First-principles data

formula & case & method & shortest bond from adsorbate C to surface Ir [Å] & largest change in C-C bond length on adsorption [Å] \\
\hline
CpH adsorbed on bare Ir(111) & non-dissociative adsorption, θ = 0.98 nm⁻² & r2SCAN+rVV10 & 2.12 & 0.172 \\